The reaction BH2* → BH* + H* (decomposition of an adsorbed fragment; the group's H moves to a surface Si atom that is three or more bonds from its site, and its B atom bonds to a surface Si atom that is two bonds from its site) at the two atoms of one dimer (Si-BH2 and Si-H) on otherwise clean Si(001)-2×1 (2.36 nm² cell) was studied in transition-state theory on r2SCAN+rVV10 (remark: this method missed its lab check on barriers; a bare dimer is flat rather than buckled in some state; a spin crossing wasn't calculated; a structure isn't fully relaxed; its electronic state is in doubt; the surface rearranged as it relaxed), where its base-10 logarithm of the barrier-crossing rate constant in s⁻¹ at 400 °C equals 1.0, its base-10 logarithm of the barrier-crossing rate constant in s⁻¹ at 600 °C equals 3.9, its base-10 logarithm of the barrier-crossing rate constant in s⁻¹ at 800 °C equals 5.7 and its base-10 logarithm of the barrier-crossing rate constant in s⁻¹ at 1000 °C equals 7.0. The reaction SnH2* → Sn* + H2(g) (elimination from an adsorbed fragment; the group's H leaves with one of its own H atoms) bridging neighbouring atoms of two dimers in one row (Ge and Ge) on germanium monolayer on silicon (001)-(2×1), hydrogen-passivated away from the reaction site (surface supercell of 2.36 nm²) was studied in transition-state theory on HSE06-D3(BJ)//r2SCAN+rVV10 with a CCSD(T) cluster correction (remark: not checked against measurements), where its base-10 logarithm of the barrier-crossing rate constant in s⁻¹ at 400 °C equals 1.3, its base-10 logarithm of the barrier-crossing rate constant in s⁻¹ at 600 °C equals 4.1, its base-10 logarithm of the barrier-crossing rate constant in s⁻¹ at 800 °C equals 5.9 and its base-10 logarithm of the barrier-crossing rate constant in s⁻¹ at 1000 °C equals 7.1. Within transition-state theory on HSE06-D3(BJ)//r2SCAN+rVV10 with a ωB97M-V cluster correction, the etch step (*O)2SiF(OH) + HF(g) + NH3(g) → (*O)2SiF2 + H2O(g) + NH3(g) (HF replacing OH, with NH3 as the proton's relay) on SiO2(0001) (α-quartz, 9.7 geminal SiOH/nm²) (in-plane cell area of 1.44 nm²) (remark: r2SCAN+rVV10 missed its lab check on barriers; a higher saddle may lie on the way; a lower adsorbed state, with the proton already passed, may exist; a proton is already shared or passed in the adsorbed state; the products lie above the transition state; the saddle covers only a later part of the step; the saddle may be that of another motion) is found to have a log10 of the rate constant in s⁻¹ for reaction from the adsorbed state at 25 °C of 4.9, a log10 of the rate constant in s⁻¹ for reaction from the adsorbed state at 250 °C of 8.9 and a log10 of the rate constant in s⁻¹ for reaction from the adsorbed state at 600 °C of 11.1.